First-principles data

## Mg3Zn4O7 (R3m), R3m order with 14% unlike pairs
GGA-PBE results
D<sub>calc</sub>: 4.300 g/cc
avg. NN distance r<sub>NN</sub>: 1.997 angstrom
lattice parameter a: 3.268 angstrom
unit-cell parameter c: 55.93 angstrom